{"formula": "NiSi", "sg": "Pnma", "case": "Nb-on-Si substitution (Nb_{Si})", "xc": "PBEsol", "remark": "not checked against measurements", "formation energy relative to that of Nb's most stable site (extreme Ni-rich limit, where a native defect costs no energy) [eV]": 0.00, "formation energy relative to that of Nb's most stable site (extreme Si-rich limit, where a native defect costs no energy) [eV]": 2.85, "formation energy relative to that of Nb's most stable site (chemical potentials midway between their two extremes) [eV]": 0.78}